Cu3ZnInSnO6 (#182) by DFT-HSE06 -> total magnetic moment per atom 0.00 μB per atom
Ti2VN3 (#194) by DFT-r2SCAN (remark: the magnetic order is undecided) -> total magnetic moment per atom 0.00 μB per atom
Sc6As5Te (#12) by DFT-r2SCAN -> total magnetic moment per atom 0.00 μB per atom
Rb7SrCe3GdS12 (#3) by r²SCAN+rVV10 (remark: the magnetic order is undecided) -> total magnetic moment per atom 0.29 μB per atom
TaSbO5 (#9) by r²SCAN+rVV10 -> total magnetic moment per atom 0.00 μB per atom
Pd3Au3Hg2Cd5 (#12) by DFT-r2SCAN -> total magnetic moment per atom 0.00 μB per atom
KCaSCl (#62) by DFT-r2SCAN -> total magnetic moment per atom 0.00 μB per atom
MgRhGa2 (#225) by DFT-r2SCAN -> total magnetic moment per atom 0.00 μB per atom
Fe4Co (#139) by DFT-r2SCAN -> total magnetic moment per atom 2.48 μB per atom
Hg3Ti6N4 (#194) by DFT-r2SCAN -> total magnetic moment per atom 0.00 μB per atom
Zn4GaAl5S12 (#156) by DFT-HSE06 -> total magnetic moment per atom 0.00 μB per atom
Li3ScO3 (#148) by r²SCAN+rVV10 -> total magnetic moment per atom 0.00 μB per atom